First-principles data

According to TASK, V_O + H near the interface of o-Hf0.5Zr0.5O2(100) on amorphous SiO2 (depth into orthorhombic Hf0.5Zr0.5O2 from interface 2: 0.3 Å) (remark: one site in one model; shallow levels aren't counted; the passivant doesn't stay bonded at the defect; a nearby site is lower; a lower state of another sort isn't counted; includes a wider rearrangement of the stack; its depth differs with its charge) has a stable charge with the Fermi level at the VBM of orthorhombic Hf0.5Zr0.5O2 of 3 e and a stable charge with the Fermi level at the CBM of orthorhombic Hf0.5Zr0.5O2 of 1 e.